Calculated properties

Crystal & Case & Theory & Effective coordination number of Ga & Mean bond length of Ga [Å] & Effective coordination number of Ge & Mean bond length of Ge [Å] & Effective coordination number of Sr & Mean bond length of Sr [Å] \\
\hline
zinc blende GaN co-doped with 16.7% Sr and 16.7% Ge on the cation sites & zero pressure, one Ga$_{32}$Sr$_8$Ge$_8$N$_{48}$ SQS & r²SCAN+rVV10 & 3.8 & 1.958 & 3.9 & 1.892 & 4.0 & 2.381 \\